When Co2Rh4Ni5 in P-1, No. 2 is calculated with DFT (LDA) (remark: doubtful: it includes the strain energy of another functional's geometry), the heat of formation is 0.06 eV/atom.

We ran vdW-DF-cx on C7Cl9N in Fdd2, No. 43 and found that its calculated E_gap is 3.42 eV.

When Ti7W5 in Cmmm (+3% biaxial strain in the (001) plane) is calculated with PET-MAD-S 1.6 (machine-learned potential), the cell volume per atom is 17.0 Å³/atom.

We ran DFT (LDA) on Ca6Cd2N in Fm-3m, No. 225 (remark: doubtful) and found that its electronic DOS in a window of about ±0.2 eV centered on the Fermi energy is 0.861 states/eV per atom.